Simulation summary

When the reaction CH3* + H* → CH4(g) (recombinative desorption) at two top atoms that face each other across a trough (Ge-CH3 and Ge-H) on otherwise H-saturated Si(110) (1.25 nm² surface cell) is calculated with HSE06-D3(BJ)//r²SCAN+rVV10 (remark: not checked against measurements; a state with two lone dangling bonds may have a lower, spin-polarized form), the ΔE_rxn (separated products) is 1.37 eV, the reaction energy to the adsorbed products, before desorption is 1.24 eV and the ΔE_des of the gaseous product is 0.13 eV.
We ran DFT-r2SCAN on an In atom (neighbours O at 2.01, 2.07, 2.11 and 2.44 Å; H at 1.82 Å; nearest metal Zn at 2.97 Å; 1.82 Å from the defect) at an O vacancy holding one H (charge 0; as H on metal; the missing O was bonded to 3 In; nearest metals In at 2.1 Å, In at 2.2 Å, In at 2.8 Å, In at 2.9 Å and In at 3.5 Å) in In-Zn-O in the amorphous phase (In:Zn at. ratio 2:1) (remark: a learned potential made the glass; the structure isn't a minimum in HSE06; this form is never the stable one in HSE06) and found that its s contribution to the local spin moment in the PAW sphere is 0.002 electrons, its p component of the local spin magnetization in the PAW sphere is 0.003 electrons and its l = 2 spin population in the atom's PAW augmentation sphere is 0.001 electrons.
We ran DD-PBE0 on HSE06 geometries on Ca on Zr's site in monoclinic ZrO2 (P21/c) (charge -1, spin 1/2, about C1 symmetry, nucleus: O with 3 Zr at 2.05 to 2.22 Å, 2.68 Å from the atom with the most spin) (remark: this charge is never the stable one) and found that its isotropic ¹⁷O hyperfine constant A_iso is -11.4 MHz, its ¹⁷O anisotropic HFCC A_aniso (A∥ = A_iso + 2A_aniso) is -10.7 MHz, its nuclear quadrupole coupling constant of ¹⁷O is -1.56 MHz and its spin-up minus spin-down electron count in the atom's Voronoi cell is 0.062 electrons.
We ran PBEsol ΔSCF on r²SCAN+rVV10 geometries on a Cl atom (bonded to 3 Cu of the surface) of reacted WO2Cl2 (split into ClO2W (on Cu) and Cl (on Cu)) on clean (111) surface of copper (adsorption density 1.14 nm⁻²) (remark: its lab check passed, but had no case like this; other products may be lower) and found that its Cl 2p3/2 core-level binding energy (CLBE, Fermi-level reference, aligned to one measured peak) is 198.37 eV.
We ran DFT-HSE06 on a complex of a phosphorus vacancy and sulfur replacing phosphorus in zinc-blende InP (charge +1, spin 1/2, about C1 symmetry, nucleus: S with 3 In at 2.58 to 2.61 Å, part of the defect, 6.27 Å from the atom with the most spin) (remark: this charge is never the stable one; the isotropic part lacks core polarization) and found that its isotropic ³³S hyperfine constant is 24.8 MHz and its ³³S anisotropic hf interaction constant b (A_parallel = a_iso + 2b) is 1.06 MHz.
When SiH4* → SiH3* + H* on Si-terminated PtSi(011) (b < a < c) with 5.7 F nm⁻² preadsorbed (surface cell area 1.58 nm²) is calculated with harmonic transition-state theory on RPBE//rev-vdW-DF2 (remark: the layer has a lower arrangement that the search missed; the surface itself rearranges; counts from the reactant's rearranged layer; any barrier to entering the layer is left out), the log10 of the reactive sticking coefficient at 300 °C, neglecting site blocking by the layer is -11.8.
When a complex of sulfur replacing oxygen and aluminum replacing silicon in α-quartz SiO2 (charge +2, spin 1/2, about C1 symmetry, nucleus: O with 1 S at 1.58 Å and 1 Si at 1.74 Å, 1.58 Å from the atom with the most spin) is calculated with PBEsol on HSE06 geometries, the isotropic ¹⁷O hyperfine constant A_iso is -9.61 MHz, the ¹⁷O anisotropic HFCC A_aniso (A∥ = A_iso + 2A_aniso) is -30.1 MHz, the nuclear quadrupole coupling constant of ¹⁷O is -9.18 MHz and the spin-up minus spin-down electron count in the atom's Voronoi cell is 0.173 electrons.
When wurtzite-structure AlN containing 16.7 at.% magnesium and 16.7 at.% hafnium relative to total cations ((0001)-oriented film at -1% biaxial strain, single Al32Mg8Hf8N48 special quasirandom structure, lowest unconstrained polarization-switching path found for 48 formula units) is calculated with HSE06 on r²SCAN+rVV10 geometries, the calculated VBM–CBM gap (at the transition state) is 3.41 eV.
When N on O's site in α-Al2O3 (R-3c) (net spin 0 μB at charge +1 and 1 μB at charge 0) is calculated with DFT-HSE06 (remark: the spin is unsure; a lower electronic state was found; one vibration describes it poorly; such barriers missed their lab check, and real ones can be far lower), the classical barrier to hole trapping by the defect in charge state 0, from configuration-coordinate curves is 0.15 eV.
We ran HSE06 ΔSCF on an O atom (bonded to 1 H at 1.05 Å and 2 Si at 1.72 Å; bonded to the added H; 4.2 Å into the amorphous SiO2 from the interface) at interstitial H (charge +1; 4.8 Å into the amorphous SiO2 from the interface) in a stack of SiO2/Si(001) under 1.5% biaxial compressive strain (remark: atoms' shifts narrowly missed their lab check; one small model of the interface) and found that its O 1s core-level shift relative to the same atom in the defect-free structure is 3.12 eV.
When Fe on Si's site in 3C-SiC (F-43m) (net spin 4 μB at charge 0 and 5 μB at charge -1) is calculated with HISS (remark: such values missed their lab check), the emission FWHM at 0 K for electron capture in charge state 0 is 0.39 eV and the photoluminescence linewidth at 0 K for recombination of a valence-band hole with the defect in charge state -1 is 0.37 eV.
When Ag on Zn's site next to a vacancy of S in zinc-blende ZnS (F-43m) (in its lowest form at each charge) is calculated with DFT-HSE06 (remark: not checked against measurements), the lowest principal elastic dipole moment at charge -1 and EF = Ev (positive sign: defect expands the lattice) is -12.5 eV, the middle of the three eigenvalues of the elastic dipole P, charge state q = -1, Fermi level pinned at the VBM, P > 0 for expansion is -10.1 eV and the highest elastic dipole principal value for the defect with charge -1, Fermi level at the top of the valence band (expansion positive) is -10.1 eV.